Simulation summary

zinc-blende gallium arsenide (F4̄3m), Si(Ga) defect, defect charge of +1; DFT-r2SCAN; radial distance R of the 4 nearest As atoms from Si: 2.40 Å; force constant k of the Si–As stretch (4 nearest As atoms): 6.3 eV/Å²